Computed values

| Compound | Symmetry | Case | Functional | Mean tensile surface stress (τ11 + τ22)/2 [N/m] |
|---|---|---|---|---|
| YCu2(011) slab | No. 74 | terminated by YCu over Cu | r²SCAN | 0.6 |
| Y6GaAl2(101) slab | No. 71 | terminated by a half layer of Ga over Y | r²SCAN | 0.3 |
| BaGa2Se4(001) slab | No. 66 | terminated by a half layer of Ba over Se | r2SCAN+rVV10 | -0.1 |
| PdSn3(110) slab | No. 64 | terminated by 2 Sn over Pd | r²SCAN | 0.0 |
| CH5B9Br5Cs(001) slab | No. 129 | terminated by a half layer of Cs over Br | r2SCAN+rVV10 | 0.0 |
| Ba2Sn(001) slab | No. 62 | terminated by Ba over Sn | r²SCAN | 0.1 |
| L21 Ru2FeSi(110) slab | - | terminated by Ru2FeSi over Ru2FeSi | r²SCAN | 3.4 |
| BaIr2O6(10-10) slab | No. 162 | terminated by a half layer of Ir over a half layer of O, a half layer of O, a half layer of Ir and BaO2 | r²SCAN | -0.2 |
| Ce3AlTiS7 | P63 | (10-10) surface, ending in S over S and Ce | r²SCAN | 1.0 |
| Ti2CN(110) slab | No. 123 | terminated by Ti2CN over Ti2CN | r²SCAN | 3.8 |
| Ti4InN | Cmcm | (100) surface, ending in Ti4InN over Ti4InN | r²SCAN | 1.1 |
| HfSe3 | Cmcm | (110) surface, ending in Se over Hf | r2SCAN+rVV10 | 0.3 |
| GdH2(110) slab | No. 225 | terminated by GdH2 over GdH2 | r²SCAN | 0.4 |
| SrSn3(10-11) slab | No. 166 | terminated by Sr over Sn | r²SCAN | 0.5 |
| BaZnGeSe4(110) slab | No. 40 | terminated by 2 Se over BaZnGe | r2SCAN+rVV10 | 0.5 |
| InGaN2(110) slab | No. 26 | terminated by InGaN2 over InGaN2 | r²SCAN | -0.9 |
| ScTaN2(0001) slab | No. 194 | terminated by a half layer of Sc over N | r²SCAN | 0.3 |
| half-Heusler TiCoSb(100) slab | No. 216 | terminated by a half layer of Co over TiSb | r²SCAN | 0.9 |
| Tm2ReB6(100) slab | No. 55 | terminated by B over a half layer of B and Tm | r²SCAN | 1.3 |
| B2 WMo(111) slab | - | terminated by a half layer of Mo over W | r²SCAN | 2.1 |
| hcp Co(10-10) slab | - | terminated by Co over Co | r²SCAN | 1.9 |
| B2 PdIn(100) slab | - | terminated by a half layer of In over Pd | r²SCAN | 1.5 |
| LaPdSiN(001) slab | No. 129 | terminated by N over La | r²SCAN | 2.7 |
| NiNb3Se6(10-10) slab | No. 182 | terminated by a half layer of Nb2Se4 over NiNb2Se4 | r²SCAN | 0.6 |